1. Ag2HfS3 (silver hafnium sulfide) (C2/m): r²SCAN main component Vzz of the EFG tensor at Hf -2.51 ×10²¹ V/m², EFG asymmetry parameter η at the Hf site 0.91, Hf quadrupolar coupling constant CQ (absolute value) 205 MHz, Hf NQR frequency ν_NQR (highest line) 39.9 MHz